DFT results

r2SCAN gives the Cs2SiAs2(010) surface (space group Ibam) a surface energy of 0.13 J/m².

r2SCAN predicts that the niobium oxyphosphate(101) surface (space group C2221) has a surface energy of 0.16 J/m².

r2SCAN+U predicts that the Rh2O3(II)-type ferric oxide(001) surface has a surface energy of 1.48 J/m². Measurements on Fe2O3 (R-3c) find a mean surface energy of 1.357 J/m².

r2SCAN gives the CoNiIr2(213) surface (space group I-4m2) a surface energy of 2.50 J/m².

r2SCAN gives the (10-1) surface of LaFe3O6 (space group C2) (remark: perhaps lowered by a distortion) a surface energy of 1.19 J/m².

r2SCAN predicts that the ScMnAl2Si2(10-10) surface (space group P63/mmc) has a surface energy of 1.66 J/m².

r2SCAN gives the ScGaAl2O6(112) surface (space group Pna21) a surface energy of 1.48 J/m².

r2SCAN gives the xenotime-type scandium arsenate(100) surface a surface energy of 0.69 J/m².

r2SCAN+rVV10 gives the RbTlBr4(101) surface (space group I41/a) a surface energy of 0.18 J/m².

r2SCAN predicts that the YOsAl(001) surface (space group Imma) has a surface energy of 1.59 J/m².

r2SCAN gives the (100) surface of K2Na2VMo3O12 (space group P4mm) a surface energy of 1.01 J/m².

r2SCAN gives the TiMnRu2(331) surface (space group Fm-3m) a surface energy of 2.67 J/m².

r2SCAN+D4 gives the Bi4As2Te3(0001) surface (space group P-3m1) a surface energy of 0.13 J/m².

r2SCAN predicts that the (112) surface of ZnGa2S4 (space group P-42m) has a surface energy of 0.61 J/m².

r2SCAN+rVV10 predicts that the (010) surface of MgAl2SiN4 (space group Pmn21) has a surface energy of 2.33 J/m².

r2SCAN+U predicts that the (001) surface of Ni2FeSbO6 (space group Pna21) has a surface energy of 0.96 J/m².